Simulation summary

bare TiN(100), reaction 2 C2H5S* → C4H10S* + S* at a full inhibitor layer of ethanethiol (bound by EtSH → C2H5S* + ½ H2; 5.0 per nm²), 1.78 nm² cell / r2SCAN+rVV10 / Bader atomic charge of the Ti atom taking part in the reaction, at the transition state 1.88 e / Bader atomic charge of the C atom taking part in the reaction, at the transition state -0.06 e / Bader atomic charge of the S atom taking part in the reaction, at the transition state -0.80 e
clean (001) surface of C54-TiSi2, reaction Mo(PhEt)2 → C16H19Mo* + H* (by C-H scission; Mo(PhEt)2 = bis(ethylbenzene)molybdenum), in-plane cell area 1.57 nm² / r2SCAN+rVV10 (remark: crowded by its periodic images; the slab has a lower form) / Bader atomic charge of the Ti atom taking part in the reaction, at the transition state 1.37 e / Bader atomic charge of the C atom taking part in the reaction, at the transition state -0.41 e / Bader atomic charge of the H atom taking part in the reaction, at the transition state -0.13 e